r2SCAN run on Ni5CuZn3 in P-62m finished: calculated band-gap energy = 0.00 eV
r2SCAN run on Pd7SnAs2Te2 in I4/mmm finished: Te 5p PDOS at EF (states/eV/Te atom) = 0.49
r2SCAN run on SrPt2Al in R-3m finished: mean atoms-in-molecules (AIM) basin volume for Sr = 17.1 Å³, mean atoms-in-molecules (AIM) basin volume for Pt = 26.0 Å³, mean atoms-in-molecules (AIM) basin volume for Al = 7.3 Å³
r2SCAN run on CaScMg in P4/nmm finished: bare plasma frequency ωpl = 2.34 eV, RMS Fermi velocity = 3.22 ×10⁵ m/s, ρ0λ product = 32.6 ×10⁻¹⁶ Ω m², lowest plasma frequency ωp = 0.64 eV, largest principal value of ωp = 2.84 eV, electrical resistivity times electron mean free path (ρ·λ) for transport along the best axis = 22.8 ×10⁻¹⁶ Ω m²
r²SCAN+rVV10 shifted to the HSE06 gap run on C24H31BN9Tl in R3m finished: energy at which direct absorption first reaches 1 per micrometre = 5.30 eV, calculated absorption onset relative to the band gap = 0.00 eV, energy at which direct absorption first reaches 10 per micrometre = 5.43 eV, direct-transition absorption coefficient α(589 nm) = 0.00 per μm, ideal solar cell efficiency for a 0.5 μm thick absorber with direct absorption only = 0.0 %
r2SCAN run on CuZn5 in Pmma finished: E_f = -0.05 eV/atom
r²SCAN+rVV10 run on TlOBr in Pmmn finished: number of electrons in occupied 2p states per O atom = 4.9, barycentre of the filled part of the O 2p band referenced to the valence band edge Ev = -1.92 eV
r2SCAN run on SrMg3In4 in P4/mmm finished: electronic density of states at the Fermi level N(EF) = 0.33 per eV per atom
r2SCAN run on Sc3Co2 in P-3m1 finished: Sc 3d PDOS at EF (states/eV/Sc atom) = 0.61, Co 3d PDOS at EF (states/eV/Co atom) = 0.34
r2SCAN run on MgCd(NO2)4·2H2O in C2/c finished: mean atoms-in-molecules (AIM) basin volume for Mg = 4.8 Å³, mean atoms-in-molecules (AIM) basin volume for Cd = 16.2 Å³, mean atoms-in-molecules (AIM) basin volume for N = 12.5 Å³, mean atoms-in-molecules (AIM) basin volume for H = 1.8 Å³, mean atoms-in-molecules (AIM) basin volume for O = 15.5 Å³
r²SCAN+U+rVV10 run on RbLaCo2Cl8 in R-3 finished: in-plane (ab) hole effective mass = 5.5 m_e
r2SCAN run on Cr2Ni9Ge in P4/mmm finished: Cr magnetic moment = 2.50 μB
r2SCAN run on K2TaO3F in I4mm finished: number of electrons in occupied 3p states per K atom = 6.0, barycentre of the filled part of the K 3p band referenced to the valence band edge Ev = -11.91 eV, number of electrons in occupied 5d states per Ta atom = 2.4, barycentre of the filled part of the Ta 5d band referenced to the valence band edge Ev = -3.62 eV, number of electrons in occupied 2p states per O atom = 5.0, barycentre of the filled part of the O 2p band referenced to the valence band edge Ev = -2.21 eV
r2SCAN run on La5RuZn2 in Pbam finished: Bader partial charge averaged over La sites = 0.98 e, Bader partial charge averaged over Ru sites = -2.00 e, Bader partial charge averaged over Zn sites = -1.46 e
r²SCAN+rVV10 run on C9H10N4O4 in P-1 finished: E_f = -0.09 eV/atom
r²SCAN+rVV10 shifted to the HSE06 gap run on ScOF in Pmmn finished: energy at which direct absorption first reaches 1 per micrometre = 6.55 eV, calculated absorption onset relative to the band gap = 0.05 eV, energy at which direct absorption first reaches 10 per micrometre = 6.84 eV, direct-transition absorption coefficient α(589 nm) = 0.00 per μm, ideal solar cell efficiency for a 0.5 μm thick absorber with direct absorption only = 0.0 %